| Compound | Space group | Functional | Remark | Result |
|---|---|---|---|---|
| Ti2PdAl8 | P4/mmm | HSE | doubtful: it includes the strain energy of another functional's geometry | enthalpy of formation -0.5 eV per atom |
| sodium silver zirconium telluride NaAg3ZrTe4 | P-43m, cubic | RS-DDH+SOC | - | computed lowest direct bandgap 2.928 eV |
| C2 Hf1 Si1 Ta2 | I4mm, tetragonal | PET-MAD-S 1.6 (machine-learned potential) | - | atomic volume 14 Å^3/atom |
| Na2Mg2AsSb | P4mm | r²SCAN | - | orientationally averaged effective hole mass (harmonic average) 0.465 m0 |